ωB97X-D3(BJ) predicts that the gas-phase reaction Co(tmeda)Cl2 + SiH2Cl2 → CoH(tmeda)Cl + SiHCl3 (tmeda: tetramethylethylenediamine) has a Si-Cl distance (new bond in the second product) of 2.03 Å, a Si-Cl Mayer bond order (new bond in the second product) of 1.22 and a Hirshfeld charge on the Si in the second product of 0.35 e.
r2SCAN+rVV10 gives the AlN (0001) face bearing H2O on one in four first-layer Al atoms and OH on all the others, once it has adsorbed 6.0 HCl/nm² (surface area of 1.00 nm² per cell) (remark: a rebuilt layer, which a real surface needn't reach; the polar slab has an unscreened field; the starting surface has a lower form) a mean Bader charge before the modification (lifted surface Al bonded to 2 Cl of the added atoms) of 2.52 e and a mean Bader charge after the modification (lifted surface Al bonded to 2 Cl of the added atoms) of 2.54 e.
r2SCAN+rVV10 on rescaled r2SCAN geometries predicts that the V_Al–Br complex in cubic scandium trialuminide [Pm-3m] (Br coordinated by 4 Sc and 8 Al, vacancy formation energy included, Br referenced to Br2 gas and removed Al to elemental Al) (remark: not checked against measurements) has a solution energy (without zero-point energy) of 1.90 eV and a solution energy (with zero-point energy from r2SCAN) of 1.91 eV.
LAK on r2SCAN geometries predicts that an O atom (bonded to 1 In and 2 Zn; 3.45 Å from the defect) at interstitial H (charge +1; as a hydroxyl; nearest metals Zn at 2.5 Å, In at 2.6 Å, In at 2.7 Å, Zn at 2.9 Å and In at 3.1 Å) in amorphous indium gallium zinc oxide with an atomic ratio of In:Ga:Zn = 2:1:2 (remark: such values missed their lab check; a learned potential made the glass) has a quadrupole coupling C_Q of ¹⁷O of 4.39 MHz.
PBE0-D3(BJ)//ωB97X-D3(BJ) predicts that Ta(CH3O)2(OH)3 + H2O → Ta(CH3O)(OH)4 + CH3OH (gas-phase protonolysis) (remark: the same calculation in ωB97M-V missed its lab check on transition metals' reaction enthalpies) has a reaction enthalpy at 298 K of 15.1 kJ/mol.
PBEsol ΔSCF on r2SCAN+rVV10 geometries gives a surface O atom (bonded to O and 3 Hf; 3.4 Å below the adsorbate-free surface's top heavy atom) beside reacted F2 (split into 2 × F (on Hf)) on OH-terminated m-HfO2(001) (7.6 bridging OH nm⁻²) (areal coverage of 0.95 per square nanometer) (remark: its lab check passed, but had no case like this; other products may be lower; less sure, as electrons probably drifted into a level that the hole pulls down) a core-level O 1s binding energy (from the vacuum level of the adsorbate-free surface, calibrated to one measured line) of 538.01 eV and a core-level O 1s binding-energy shift (relative to the substrate's own line) of 2.60 eV.
HSE06 on r2SCAN geometries predicts that an O atom (bonded to 3 Ga; 2.71 Å from the defect) at interstitial H (charge -1; as H on metal; nearest metals Ga at 1.5 Å, Ga at 2.2 Å, Ga at 2.7 Å, Ga at 2.8 Å and Ga at 2.9 Å) in glassy Ga2O3 (remark: such values missed their lab check; a learned potential made the glass; usually not the lowest form at this charge) has a quadrupole coupling C_Q of ¹⁷O of 5.10 MHz.
rev-vdW-DF2 gives the decomposition of SiF2N(CH3)2* into SiFN(CH3)2* and F* over the Mo/Si-terminated (110) facet of MoSi2 in its tetragonal phase (remark: not checked against measurements) a reaction energy (each species adsorbed separately) of 0.63 eV.